At the EAM (force field) level, CoNiCu (space group P3m1) shows an elastic constant C44 of 60.01 GPa, a Poisson's ratio (Hill average) of 0.302, a longitudinal speed of sound in a polycrystal of 5.280 km/s, a transverse speed of sound in a polycrystal of 2.810 km/s and an elastic Debye temperature of 417.0 K. According to SevenNet-l3i5 (machine-learned potential), Fe2CoPd (space group P4/mmm) (remark: doubtful: it relaxed to a cell whose proportions differ from the given one's by over 8%) has an elastic constant C44 of 97.99 GPa. At the SevenNet-l3i5 (machine-learned potential) level, LaY (space group P-6m2) shows an elastic constant C44 of 9.12 GPa. At the PET-OMAD-S (machine-learned potential) level, InAlS<sub>3</sub> (space group R32) shows an elastic constant C44 of 30.98 GPa, a highest zone-centre vibration of the computed cell of 368.2 cm⁻¹, a Poisson's ratio (Hill average) of 0.322, a longitudinal speed of sound in a polycrystal of 5.803 km/s, a transverse speed of sound in a polycrystal of 2.973 km/s and an elastic Debye temperature of 368.5 K. According to PET-OMat-S (machine-learned potential), Ge3C (space group P3m1) has an elastic constant C44 of 46.29 GPa. At the PET-MAD-S 1.6 (machine-learned potential) level, MgIn (space group R-3m) shows an elastic constant C44 of 21.32 GPa, a Poisson's ratio (Hill average) of 0.326, a longitudinal speed of sound in a polycrystal of 3.629 km/s, a transverse speed of sound in a polycrystal of 1.844 km/s and an elastic Debye temperature of 217.2 K. According to MACE-MPA-0+D3(BJ) (machine-learned potential), HZO (space group I-4m2) has an elastic constant C44 of 16.60 GPa. According to MACE-MPA-0 (machine-learned potential), InScO<sub>3</sub> (space group R3c) has an elastic constant C44 of 70.87 GPa, a Poisson's ratio (Hill average) of 0.308, a longitudinal speed of sound in a polycrystal of 6.857 km/s, a transverse speed of sound in a polycrystal of 3.614 km/s and an elastic Debye temperature of 516.6 K.